Computed values

Formula  Symmetry  System  Functional  Remark  Result
WMo2SiN2  P4mm  -  PBEsol  -  electronic DOS in a window of about ±0.2 eV centered on the Fermi energy 0.425 states/eV per atom
PdPt2Sb2  R-3m  -  SG4  -  electronic DOS in a window of about ±0.2 eV centered on the Fermi energy 0.363 states/eV per atom
Fe5CoPd2Ni2  P4/mmm  -1% biaxial strain in the (001) plane  PBEsol  -  electronic DOS in a window of about ±0.2 eV centered on the Fermi energy 0.853 states/eV per atom; electron spin polarization in an energy window around E_F -56.48 %; maximum site-projected spin moment 2.867 Bohr magnetons; E(ε) − E(0) 0.773 meV per atom; average in-plane stress (σ_xx + σ_yy)/2 (tensile > 0) -1.762 GPa
Au7Si  Fm-3m  -  PBEsol  -  electronic DOS in a window of about ±0.2 eV centered on the Fermi energy 0.295 states/eV per atom
NiPt2PdSi4  Pm  -  WC  doubtful: the average over energy may be far from the value at the Fermi level itself, and can even change the other way  electronic DOS in a window of about ±0.2 eV centered on the Fermi energy 0.272 states/eV per atom
rock-salt CdO  -  -1.6% biaxial strain in the (001) plane  PBEsol  -  electronic DOS in a window of about ±0.2 eV centered on the Fermi energy 0.147 states/eV per atom; E(ε) − E(0) 4.843 meV per atom; average in-plane stress (σ_xx + σ_yy)/2 (tensile > 0) -3.786 GPa; average Fermi velocity 2.350 10⁵ m/s
Ta6GaSi  P-6m2  -  LDA  -  electronic DOS in a window of about ±0.2 eV centered on the Fermi energy 1.235 states/eV per atom
KBiNb2O6  I-42m  -  PBEsol  -  electronic DOS in a window of about ±0.2 eV centered on the Fermi energy 0.331 states/eV per atom
TiMo3  Immm  -  HSE06  -  electronic DOS in a window of about ±0.2 eV centered on the Fermi energy 0.567 states/eV per atom
Hf2V3Os  R-3m  -  BEEF-vdW  doubtful: the average over energy may be far from the value at the Fermi level itself, and can even change the other way  electronic DOS in a window of about ±0.2 eV centered on the Fermi energy 0.947 states/eV per atom
Cs3In3Sb2  R-3m  -  SCAN+rVV10  doubtful: the average over energy may be far from the value at the Fermi level itself, and can even change the other way  electronic DOS in a window of about ±0.2 eV centered on the Fermi energy 1.115 states/eV per atom
La3Ru2Ge3  C2/m  -  r2SCAN+SOC  -  electronic DOS in a window of about ±0.2 eV centered on the Fermi energy 0.479 states/eV per atom
MoRuAl  P-6m2  -  PBEsol  -  electronic DOS in a window of about ±0.2 eV centered on the Fermi energy 0.668 states/eV per atom; average Fermi velocity 4.776 10⁵ m/s
MgPt5Al4  P4/mmm  -  HSE12s  -  electronic DOS in a window of about ±0.2 eV centered on the Fermi energy 0.295 states/eV per atom
Sc2PdSb3  P-4m2  +0.75% biaxial strain in the (001) plane  optB88-vdW  -  electronic DOS in a window of about ±0.2 eV centered on the Fermi energy 0.655 states/eV per atom
C40 VSi2  P6222  +1% biaxial strain in the (11-20) plane  MS-B86bl  -  electronic DOS in a window of about ±0.2 eV centered on the Fermi energy 0.575 states/eV per atom; E(ε) − E(0) 3.830 meV per atom; average in-plane stress (σ_xx + σ_yy)/2 (tensile > 0) 4.593 GPa
Nb4Si3  I4/mmm  -  rMS-RPBEl  -  electronic DOS in a window of about ±0.2 eV centered on the Fermi energy 0.584 states/eV per atom
Sc2Cu4SiGeC2  Amm2  -  LDA  -  electronic DOS in a window of about ±0.2 eV centered on the Fermi energy 0.416 states/eV per atom
Mg3Pd4In2  P-3m1  -  HSE06  -  electronic DOS in a window of about ±0.2 eV centered on the Fermi energy 0.292 states/eV per atom
PbTe3  P4/nmm  -  MS2  -  electronic DOS in a window of about ±0.2 eV centered on the Fermi energy 0.491 states/eV per atom
Fe3SnGe  R-3m  spins 120° order  r²SCAN  -  electronic DOS in a window of about ±0.2 eV centered on the Fermi energy 0.770 states/eV per atom; maximum site-projected spin moment 2.406 Bohr magnetons
Eu3SnZnTe5  R3m  at 2 GPa  vdW-DF2  -  electronic DOS in a window of about ±0.2 eV centered on the Fermi energy 1.204 states/eV per atom; electron spin polarization in an energy window around E_F 88.69 %; maximum site-projected spin moment 6.588 Bohr magnetons
MnOBr  Pmmn  -  LDA  -  electronic DOS in a window of about ±0.2 eV centered on the Fermi energy 0.393 states/eV per atom; electron spin polarization in an energy window around E_F 81.02 %; maximum site-projected spin moment 3.619 Bohr magnetons
ZrIr2Co  P4/mmm  -2.4% biaxial strain in the (100) plane  mBEEF  -  electronic DOS in a window of about ±0.2 eV centered on the Fermi energy 0.732 states/eV per atom; average Fermi velocity 4.420 10⁵ m/s; E(ε) − E(0) 25.94 meV per atom; average in-plane stress (σ_xx + σ_yy)/2 (tensile > 0) -12.35 GPa